Simulation summary

Formula & Space group & System & Functional & Result \\
\hline
orthorhombic Ca$_4$Zn$_3$Si & Pmm2, orthorhombic & - & r2SCAN & formation enthalpy -0.34 eV atom⁻¹ \\
Cd7Ga & P-6m2 & - & PBEsol & bulk modulus K 57 GPa \\
orthorhombic Fe$_2$Ir & Cmcm, orthorhombic & - & r2SCAN & lowest energy change on exchanging the positions of two dissimilar atoms 0.19 eV \\
ε-Ag$_3$Sn & - & dilute solid solution of nickel & r2SCAN & Ni solution enthalpy 0.46 eV; solution energy of Ni at the solubility limit 0.88 eV; relaxation volume of the Ni solute -8.1 Å3; E$_{bind}$(Ni–vac) 0.21 eV \\
A15 tungsten & - & dilute solid solution of gallium & r2SCAN & enthalpy of solution of Ga substituting for W 0.51 eV; enthalpy of solution of Ga substituting for W at the solubility limit 0.62 eV; relaxation volume of Ga on the W site -2.8 Å3 \\
C14 HfAl2 & P63/mmc & - & r2SCAN & E$_{ads}$(H) from r2SCAN -0.71 eV; E$_{ads}$(N) from r2SCAN -2.08 eV \\
Nb2Cr4Si5 & Ibam & - & r2SCAN & formation enthalpy -0.41 eV atom⁻¹ \\
monoclinic Sc$_2$GeO$_5$ & C2/c, monoclinic & - & r2SCAN & formation enthalpy -3.12 eV atom⁻¹ \\